Simulation summary

[a learned potential, Reuss's bound at 300 K, on a structure that the potential relaxed and DFT didn't] Mg₂TiTaO₆ in No. 1: Reuss-averaged bulk modulus B_R at room temperature (ML potential) = 161.2 GPa